| Crystal | Symmetry | Case | Method | Result |
|---|---|---|---|---|
| SrBiI | P4/nmm | - | r2SCAN meta-GGA | lowest of the three principal plasma energies 0.37 eV; solar absorptance of a flat surface 42 %; plasmonic quality factor −ε1/ε2 at 633 nm 0.52; reflectance R at λ = 633 nm 68 %; T_vis (daylight, 10 nm thick film) 86 % |
| α-thorium dicarbide | C2/c, No. 15 | - | r2SCAN meta-GGA | lowest of the three principal plasma energies 3.75 eV; solar absorptance of a flat surface 31 %; plasmonic quality factor −ε1/ε2 at 633 nm 0.58; reflectance R at λ = 633 nm 71 %; T_vis (daylight, 10 nm thick film) 45 % |
| PtTe | R-3m, No. 166 | wavelength: 633, thickness: 10 | r²SCAN+rVV10 | lowest of the three principal plasma energies 5.08 eV; median-to-maximum ratio of the plasma frequencies along the three principal axes 1; reflectance R at λ = 633 nm 60 %; plasmonic quality factor −ε1/ε2 at 633 nm 0.16; CIE L* 83; CIELAB a* -2 |
| Ga2Mg2Li | P4/m, No. 83 | wavelength: 250, thickness: 10 | DFT (PBEsol) | lowest of the three principal plasma energies 5.99 eV; median-to-maximum ratio of the plasma frequencies along the three principal axes 0.85; reflectance R at λ = 250 nm 79 %; plasmonic quality factor −ε1/ε2 at 250 nm 2.78; CIE L* 88; CIELAB a* -1 |
| CsKAu | Pnma | - | r2SCAN meta-GGA | lowest of the three principal plasma energies 1.90 eV; solar absorptance of a flat surface 60 %; plasmonic quality factor −ε1/ε2 at 633 nm 1.03; reflectance R at λ = 633 nm 54 %; T_vis (daylight, 10 nm thick film) 85 % |
| NiGaGe | F-43m | wavelength: 300, thickness: 10 | DFT (PBEsol) | lowest of the three principal plasma energies 7.21 eV; median-to-maximum ratio of the plasma frequencies along the three principal axes 1; reflectance R at λ = 300 nm 49 %; plasmonic quality factor −ε1/ε2 at 300 nm 0.20; CIE L* 82; CIELAB a* -7 |
| CuRhRuZr | F-43m, No. 216 | wavelength: 633, thickness: 10 | r2SCAN meta-GGA | lowest of the three principal plasma energies 4.41 eV; reflectance R at λ = 633 nm 55 %; plasmonic quality factor −ε1/ε2 at 633 nm 0.15; CIE L* 76; CIELAB a* 3; yellowness (b*) -4 |
| BaTl5 | P6/mmm | wavelength: 250, thickness: 10 | DFT (PBEsol) | lowest of the three principal plasma energies 5.44 eV; median-to-maximum ratio of the plasma frequencies along the three principal axes 0.79; reflectance R at λ = 250 nm 58 %; plasmonic quality factor −ε1/ε2 at 250 nm 1.18; CIE L* 87; CIELAB a* 2 |
| Ga2Ni | Fm-3m, No. 225 | wavelength: 800, thickness: 10 | DFT (PBE) | lowest of the three principal plasma energies 8.16 eV; reflectance R at λ = 800 nm 78 %; plasmonic quality factor −ε1/ε2 at 800 nm 1.61; CIE L* 76; CIELAB a* 7; yellowness (b*) -14 |
| Al2AgCa | R-3m, No. 166 | wavelength: 350, thickness: 10 | DFT (PBEsol) | lowest of the three principal plasma energies 3.83 eV; median-to-maximum ratio of the plasma frequencies along the three principal axes 1; reflectance R at λ = 350 nm 55 %; plasmonic quality factor −ε1/ε2 at 350 nm 0.48; CIE L* 82; CIELAB a* 1 |
| MoBr2F2 | Cmmm | - | r2SCAN meta-GGA | lowest of the three principal plasma energies 0.64 eV; solar absorptance of a flat surface 82 %; plasmonic quality factor −ε1/ε2 at 633 nm 0.00; reflectance R at λ = 633 nm 13 %; T_vis (daylight, 10 nm thick film) 91 % |
| AgSrO2 | P4/mmm, No. 123 | - | r²SCAN+rVV10 | lowest of the three principal plasma energies 0.73 eV; solar absorptance of a flat surface 52 %; plasmonic quality factor −ε1/ε2 at 633 nm 0.48; reflectance R at λ = 633 nm 52 % |